Task: estimate the DFT (r2SCAN) result for Ga1 Ni4 Sc1 [F$\bar{4}$3m, #216].
Answer: mean net atomic charge of Sc from Bader analysis 1.57 e, mean net atomic charge of Ni from Bader analysis -0.43 e and mean net atomic charge of Ga from Bader analysis 0.14 e

Task: estimate the DFT (r2SCAN) result for V2Rh3Pt4 [C2/m].
Answer: mean net atomic charge of V from Bader analysis 1.37 e, mean net atomic charge of Rh from Bader analysis -0.16 e and mean net atomic charge of Pt from Bader analysis -0.56 e

Task: estimate the r²SCAN+rVV10 result for Pb1 Rb2 Se4 Zr1 [P2/m, #10].
Answer: mean net atomic charge of Rb from Bader analysis 0.79 e, mean net atomic charge of Pb from Bader analysis 0.96 e, mean net atomic charge of Zr from Bader analysis 2.06 e and mean net atomic charge of Se from Bader analysis -1.15 e

Task: estimate the DFT (r2SCAN) result for Mn2Ni3Pt2 [C2/m].
Answer: mean net atomic charge of Mn from Bader analysis 0.85 e, mean net atomic charge of Ni from Bader analysis 0.05 e and mean net atomic charge of Pt from Bader analysis -0.93 e

Task: estimate the DFT (r2SCAN) result for Pd1 Pt2 Te2 [P$\bar{1}$, #2].
Answer: mean net atomic charge of Pd from Bader analysis -0.14 e, mean net atomic charge of Pt from Bader analysis -0.39 e and mean net atomic charge of Te from Bader analysis 0.45 e

Q: What does DFT (r2SCAN) give for S24 Ta14 Zn3 [P1, #1]?
A: The mean net atomic charge of Zn from Bader analysis is 0.95 e, the mean net atomic charge of Ta from Bader analysis is 1.61 e and the mean net atomic charge of S from Bader analysis is -1.06 e.

Q: What does DFT (r2SCAN) give for La1 Sc1 Y4 [C2/m, #12]?
A: The mean net atomic charge of La from Bader analysis is -0.34 e, the mean net atomic charge of Y from Bader analysis is 0.22 e and the mean net atomic charge of Sc from Bader analysis is -0.37 e.

Q: What does DFT (r2SCAN) give for Ga1 Nb1 Ti2 [P4/mmm, #123]?
A: The mean net atomic charge of Ti from Bader analysis is 0.91 e, the mean net atomic charge of Nb from Bader analysis is -0.47 e and the mean net atomic charge of Ga from Bader analysis is -1.35 e.

Task: estimate the r²SCAN+rVV10 result for CsTlAgBr3 [P21/m].
Answer: mean net atomic charge of Cs from Bader analysis 0.83 e, mean net atomic charge of Tl from Bader analysis 0.68 e, mean net atomic charge of Ag from Bader analysis 0.44 e and mean net atomic charge of Br from Bader analysis -0.65 e

Task: estimate the DFT (r2SCAN) result for Ca3PtCu3 [C2/m].
Answer: mean net atomic charge of Ca from Bader analysis 1.35 e, mean net atomic charge of Pt from Bader analysis -1.47 e and mean net atomic charge of Cu from Bader analysis -0.85 e

Q: What does r²SCAN+rVV10 give for Am1 Ra2 S6 [P4$_2$/nmc, #137]?
A: The mean net atomic charge of Ra from Bader analysis is 1.54 e, the mean net atomic charge of Am from Bader analysis is 1.80 e and the mean net atomic charge of S from Bader analysis is -0.81 e.

Task: estimate the r²SCAN+U result for Fr2 Np1 O3 [Cmc2$_1$, #36].
Answer: mean net atomic charge of Fr from Bader analysis 0.83 e, mean net atomic charge of Np from Bader analysis 2.32 e and mean net atomic charge of O from Bader analysis -1.33 e